Simulation summary

[PET-OMAD-S+D3(BJ) (machine-learned potential)] wurtzite GaAs, (10-10)-oriented surface, 3.4 Å film: E_surf = 0.75 J/m2; vs expt.: GaAs (F-43m): surface energy = 0.73 J/m² (single crystal, (110) face, indentation bend fracture)
[r²SCAN] Sn2Si3C2Ge3 (Cm), (010)-oriented surface, 7.5 Å film (remark: doubtful: it includes the strain energy of another functional's geometry): E_surf = 0.95 J/m2
[PET-OMAD-S+D3(BJ) (machine-learned potential)] Bi2ZnCdK2 (P-6m2), (11-20)-oriented surface, 4.8 Å film: E_surf = 0.58 J/m2
[PET-OMat-S (machine-learned potential)] Ni2GeSi (Pmn21), (010)-oriented surface, 15.7 Å film: E_surf = 1.53 J/m2